| Formula | System | Functional | Remark | Molecular adsorption energy (negative if bound) [eV] |
|---|---|---|---|---|
| bare TiN(100) | MoO2Cl2 adsorbed on a full inhibitor layer of 1-octanethiol (bound by OctSH → C8H17S* + ½ H2; 5.6 per nm²), 1.78 nm² cell | optB88-vdW//r²SCAN+rVV10 | not checked against measurements; its electronic state is in doubt | -0.43 |